Computed values

compound, space group, case, theory, remark, result
CsIF, I4/mmm, "(110) surface, 6.2 Å film", mBEEF, -, theoretical smallest direct gap 2.942 eV
In₃Al₂PAs₄, No. 44, -, hybrid DFT (HSE06), -, theoretical widest gap near the Fermi level 1.347 eV; theoretical gap between filled and empty levels 1.347 eV
Cs₂BaThS₄, No. 10, -, MACE-MPA-0 (machine-learned potential), -, shear modulus (Hill average) 17.17 GPa; Young's modulus (Hill average) 43.72 GPa; Poisson's ratio (Hill average) 0.273
bct indium, -, "substitutional niobium dopant, 1 in 32", DFT (r2SCAN), -, mean distance from the doped site to its 12 nearest neighbours 3.165 Å; change in volume per atom -2.781 %
Fe2Pd3Ni3, Pmmm, "neutral O interstitial, 32-atom cell", DFT (r2SCAN), -, density of states within about 0.4 eV of the Fermi level 0.664 states/eV per atom; spin polarisation near the Fermi level -62.56 %; net spin moment of the cell 40.19 μB; largest spin moment on one atom 3.411 μB
Tl₂HgSiSe₄, No. 121, "neutral missing mercury atom, 32-atom cell, from the pure elements", PET-MAD-S 1.6 (machine-learned potential), -, formation energy 1.68 eV
LaNiAl, P21/c, -, DFT (r2SCAN), -, lattice constant a 5.955 Å; lattice constant b 6.453 Å; lattice constant c 8.182 Å
Mg₂TiO₄ (magnesium orthotitanate), No. 55, "neutral missing titanium atom, 28-atom cell, from the pure elements", hybrid DFT (HSE06), doubtful: it includes the strain energy of another functional's geometry, formation energy 16.00 eV
MgCd₃Ge₂, No. 224, -, SCAN, doubtful: it includes the strain energy of another functional's geometry, formation energy -0.03 eV per atom
Sr₃ScIn₁₂, No. 123, "neutral missing indium atom (site 5 of 5), 32-atom cell", hybrid DFT (HSE06), -, density of states within about 0.4 eV of the Fermi level 0.449 states/eV per atom
ScCoGe, -, "thin film exposing the (101̄0) face, about 11 Å thick (on the ordered crystal's own axes), with Hf for the outermost Sc", hybrid DFT (HSE06), doubtful, net magnetic moment 0.42 μB per atom
FrNa2AsS4, I-42m, "(100) surface, 3.6 Å film", HISS, -, ionization potential 6.41 eV
CdZn₃S₂Te₂, No. 115, "substitutional selenium impurity at the tellurium site, 1 in 8", hybrid DFT (HSE06), -, theoretical widest gap near the Fermi level 1.724 eV; theoretical gap between filled and empty levels 1.724 eV
Ti3NbMn4, Pmmm, "W substituting for Ti (14-fold site), 1 in 12", OFR2, doubtful: it includes the strain energy of another functional's geometry, substitution energy -0.12 eV
Mg₃BN₃ (magnesium boron nitride), No. 194, "substitutional zinc impurity at the magnesium site (4-fold site), 16.7% Zn", rSCAN, -, theoretical widest gap near the Fermi level 1.507 eV; theoretical gap between filled and empty levels 1.507 eV
CeTeCl (001), No. 129, 8.1 Å film, DFT (LDA), doubtful: it includes the strain energy of another functional's geometry, surface energy 0.54 J/m²
Ti₁₀Al₃Sb₃, No. 189, "substitutional arsenic impurity at the antimony site, 1 in 6", DFT-PBEsol, -, substitution energy -0.99 eV
MoCoGe4, Pmc21, -, DFT-PBEsol, -, lowest optical phonon at the zone centre (negative if imaginary) 37.36 cm⁻¹
Cr₂Co₂Ni₃Pt, No. 69, -, DFT-PBEsol, doubtful, formation energy -0.01 eV per atom
AgCd₂AlS₄ (100), No. 121, 5.7 Å film, DFT (r2SCAN), -, ionization potential 6.39 eV
Pt₅NiCu₄ (110), No. 123, 7.7 Å film, DFT (r2SCAN), -, net magnetic moment 0.17 μB per atom
Si₇Ge₄Sn₃, No. 8, "neutral missing silicon atom (site 3 of 7), 42-atom cell, from the pure elements", DFT (LDA), doubtful: it includes the strain energy of another functional's geometry, formation energy 1.64 eV
MgRh₂In, No. 63, -, DFT (r2SCAN), -, density of states within about 0.4 eV of the Fermi level 0.329 states/eV per atom
Zr₅TiN₆, No. 174, -, DFT-PBEsol, -, volume 12.4 Å³ per atom